r2SCAN meta-GGA run on Ge on Si's site near the interface of pseudomorphic Si0.75Ge0.25 on Si(001), 7.5 Å into the Si from interface 1, at a site bonded to 4 Si (remark: one site in one model; shallow levels aren't counted) finished: stable charge state q for EF anywhere in the Si₀.₇₅Ge₀.₂₅ band gap = 0.00 e
RPBE run on 2H-MoS₂ (P6₃/mmc, No. 194), Cl–H defect pair (Cl_S–Hᵢ), 2H polytype, at the measured lattice, charge -1, Cs symmetry, local vibrational mode: the highest of 4, mainly a stretch of Mo-H finished: harmonic vibrational frequency (72-site supercell, single k-point) = 1297 cm^-1